Simulation summary

C at the Σ11(332)[1-10] STGB in bcc W (interstitial dopant, areal concentration 4.25×10¹⁸ m⁻²) was studied in LAK + Landauer transport (remark: the same calculation in r2SCAN missed its lab check on pure metals' clean boundaries; the functionals differ widely on the added resistance; may not be converged), where its specific resistance added to the clean boundary's equals -0.33 fΩ m², its specific resistance equals 1.89 fΩ m², its mean electron reflection probability equals 58.1 % and its Landauer conductance per area equals 0.3068 ×10¹⁵ S/m².